Calculated properties

compound	case	functional	remark	result
amorphous Al₂O₃ with 7.2×10¹⁴ OH/cm²	reaction [C4H9O3P]H* + MoO2Cl2 → [C4H9O3P]MoOCl2(OH)* at a full inhibitor layer of butylphosphonic acid (bound by BuPO3H2 + OH* → PC4H10O3* + H2O; 5.4 per nm²), 1.11 nm² cell	ωB97M-V//r²SCAN+rVV10	not checked against measurements; an unconfirmed saddle; one patch of a glass that a learned potential made; the reference layer relaxed to a lower form; the slab has a lower form	apparent activation energy relative to the separated reactants 0.92 eV; energy barrier with respect to the adsorbed state 1.44 eV
amorphous Si₃N₄ surface with 4.3 NH₂ nm⁻² and 4.3 NH nm⁻²	reaction [C5HF6O2]* + MoO2Cl2 → Cl* + [C5HF6O2]MoO2Cl at a full inhibitor layer of hexafluoroacetylacetone (enol) (bound by Hhfac + NH2* → C5HO2F6* + NH3; 1.7 per nm²), less one molecule per cell,, 1.16 nm² cell	rev-vdW-DF2//r²SCAN+rVV10	not checked against measurements; its edge-sharing tetrahedra may be unusually reactive; one patch of a glass that a learned potential made; the slab has a lower form	apparent activation energy relative to the separated reactants 1.30 eV; energy barrier with respect to the adsorbed state 2.28 eV; E(adsorbed products) − E(separated reactants) -0.18 eV; ΔE_r for non-interacting reactants going to non-interacting products 0.46 eV
amorphous HfO2 with 6.7 OH per nm²	reaction [C5H7O2]* + Hf(OtBu)4 → OtBu* + [C5H7O2]Hf(OtBu)3* (Hf(OtBu)4 = tetrakis(tert-butoxo)hafnium) at a full inhibitor layer of acetylacetone (enol) (bound by Hacac + OH* → C5H7O2* + H2O; 3.3 per nm²), less one molecule per cell,, 1.19 nm² cell	r²SCAN+rVV10	not checked against measurements; an unconfirmed saddle; one patch of a glass that a learned potential made	apparent activation energy relative to the separated reactants 0.93 eV
amorphous SiO₂ with 4.1×10¹⁴ OH/cm²	reaction O-H* + MoCl5 → O-MoCl4* + HCl at a full inhibitor layer of bis(dimethylamino)dimethylsilane (bound by SiMe2(NMe2)2 + H* → SiC4H12N* + C2H7N; 2.1 per nm²), 1.45 nm² cell	rev-vdW-DF2//r²SCAN+rVV10	not checked against measurements; one patch of a glass that a learned potential made; the slab has a lower form	apparent activation energy relative to the separated reactants 0.40 eV; energy barrier with respect to the adsorbed state 1.25 eV; shift of the transition-state energy by the inhibitor, inhibited less uninhibited surface, each at its best site 0.71 eV; E(adsorbed products) − E(separated reactants) 0.36 eV; ΔE_r for non-interacting reactants going to non-interacting products 0.33 eV
clean (0001) facet of Ru	reaction RuCp2 → C10H9Ru* + H* (by C-H scission; RuCp2 = bis(cyclopentadienyl)ruthenium) at a full inhibitor layer of trimethoxy(propyl)silane (bound by Si(nPr)(OMe)3 → SiC6H15O3* + ½ H2; 1.9 per nm²), 1.57 nm² cell	optB88-vdW//r²SCAN+rVV10	not checked against measurements; the inhibitors move aside, over an unknown barrier	apparent activation energy relative to the separated reactants 0.47 eV; energy barrier with respect to the adsorbed state 1.33 eV; shift of the transition-state energy by the inhibitor, inhibited less uninhibited surface, each at its best site 2.03 eV; E(adsorbed products) − E(separated reactants) -0.13 eV
clean (110) facet of W	reaction HfCp(NMe2)3 → C11H22HfN3* + H* (by C-H scission; HfCp(NMe2)3 = (cyclopentadienyl)tris(dimethylamido)hafnium) at a full inhibitor layer of butanal (bound by butanal → C4H7O* + ½ H2; 4.0 per nm²), less one molecule per cell,, 1.48 nm² cell	r²SCAN+rVV10	not checked against measurements	apparent activation energy relative to the separated reactants -0.51 eV; energy barrier with respect to the adsorbed state 0.54 eV; shift of the transition-state energy by the inhibitor, inhibited less uninhibited surface, each at its best site 2.70 eV